BLYP gives ZnPt₂Zr (P4/mmm) a V/N of 17.7 Å³ per atom.

DFT (PBEsol) predicts that PbHgO₃ (R3c) has a ΔHf of -0.65 eV atom⁻¹.

PET-OMat-S (machine-learned potential) predicts that Al₃AsSb₂ (P3m1) (at 1 GPa) has a V/N of 27.4 Å³ per atom.

r²SCAN+rVV10 gives Mg₃SSe₂ (Immm) (+2% biaxial strain in the (001) plane) an energy relative to the unstrained structure of 7.297 meV per atom and an avg. in-plane stress (+ = tension) of 3.007 GPa.

Experimentally, BaO (Fm-3m) has an exciton binding energy of 56 meV. Experimentally, BaO (cubic, Fm-3m) has a refractive index of 1.9841 (single crystal, at 589 nm, 298 K). HSE06+BSE predicts that BaO (F4̄3m) has an electron–hole binding energy of the lowest direct excitonic state of 0.625 eV, a photon energy of the first optically allowed exciton resonance of 4.170 eV and a n(589 nm) with excitonic effects of 2.079.

DD-RSH-CAM predicts that KInRuH6 (P312) has a theoretical band gap Eg of 4.10 eV.

HSE06+D3(BJ) predicts that 3R-NbSe₂ (R3m) has an electronic density of states near the Fermi level (within about 0.4 eV) of 0.591 states/eV per atom.

HISS predicts that CdHg₄S₅ (R3m) has a theoretical band gap Eg of 1.02 eV.

PET-OMAD-S (machine-learned potential) predicts that MoTi₃Si₂Ge₂ (Pmm2) (remark: without LO-TO splitting) has a highest Γ-point phonon frequency of 419 cm⁻¹.

AM05 predicts that SnCu₄ (I4/m) (+1.6% biaxial strain in the (001) plane) has an electronic density of states near the Fermi level (within about 0.2 eV) of 0.262 states/eV per atom and an avg. in-plane stress (+ = tension) of 1.178 GPa.

Measurements on unstrained AlSb (sphalerite, F-43m) find a band gap of 1.6 eV (298 K). DD-r²SCANH gives wurtzite AlSb (P63mc) (-0.75% biaxial strain in the (0001) plane) a theoretical band gap Eg of 1.74 eV.

DFT-LDA predicts that AlMnGe (I4mm) has a ΔHf of -0.23 eV atom⁻¹.

HSEsol predicts that PtCuCaSi₂ (I4̄m2) (+1.2% biaxial strain in the (001) plane) (remark: without LO-TO splitting) has a highest Γ-point phonon frequency of 403 cm⁻¹.

DFT (PBEsol) gives AuBa₄LiC₂O₁₀ (I4̄2m) an elastic stiffness coefficient c13 of 45.04 GPa, an elastic stiffness coefficient c33 of 111.0 GPa, an elastic stiffness coefficient c44 of 23.80 GPa, a Poisson's ratio νH in the Hill approximation of 0.305, a longitudinal wave velocity of the polycrystalline aggregate of 4.401 km/s and a S-wave velocity of the polycrystalline material of 2.333 km/s.

MS0 gives GaRhRuNb (F4̄3m) a V/N of 14.7 Å³ per atom.

r2SCAN meta-GGA predicts that Sc₃Cu₃SiSe₈ (P4̄) (remark: doubtful) has a hole eff. mass (directional harmonic avg.) of 3.940 m_e.

SCAN predicts that Fe₄Y₂Si₃Ge (Amm2) has an electronic density of states near the Fermi level (within about 0.2 eV) of 0.805 states/eV per atom.

r²SCAN+rVV10 gives BSi2Sb (I-42d) (remark: doubtful: it includes the strain energy of another functional's geometry) a ΔHf of 0.13 eV atom⁻¹.

r²SCANh predicts that K₂ClBr (P4/mmm) has a V/N of 33.6 Å³ per atom.

GFN1-xTB (tight binding) predicts that alpha-Sn (-3% uniaxial strain along [110]) has an energy relative to the unstrained structure of 5.556 meV per atom and a σ (uniaxial, tension positive) of -1.712 GPa.

DFT (PBEsol) predicts that NbAlO₄ (I4̄m2) has a ΔHf of -2.83 eV atom⁻¹.

r2SCAN meta-GGA predicts that PbZrTe (P4/nmm) has a theoretical band gap Eg of 0.00 eV.

optB88-vdW gives PbSnLi₂Br₆ (Pm) a V/N of 31.7 Å³ per atom.

r2SCAN meta-GGA gives Hg2SeTe (P3m1) a ΔHf of -0.21 eV atom⁻¹.

r2SCAN meta-GGA predicts that cubic Laves phase Cr₂Hf has a theoretical band gap Eg of 0.00 eV.

DFT (PBEsol) gives Bi₂CeLi₃ (P3̄m1) (+1.5% biaxial strain in the (10-10) plane, other dimensions held) a frequency of the lowest Γ-point optical mode (negative values denote imaginary frequencies) of 62.43 cm⁻¹.

DD-PBE0 predicts that alpha-BeCl₂ (Ibam) has a theoretical band gap Eg of 9.60 eV.

optPBE-vdW predicts that SO₃ (P2₁/c) has a frequency of the lowest Γ-point optical mode (negative values denote imaginary frequencies) of 48.51 cm⁻¹.

r2SCAN meta-GGA gives InAsO₄ (Cmmm) an effective mass of electrons of 0.20 m_e.

DFT (PBEsol) predicts that ZrSnGe₂O₇ (C2) has a V/N of 13.7 Å³ per atom.

GAM gives Sr₄P₂ClBr (P2/m) a V/N of 32.0 Å³ per atom.

MACE-MPA-0+D3(BJ) (machine-learned potential) gives As₄Se₃ (R3̄m) a ΔHf of -0.09 eV atom⁻¹.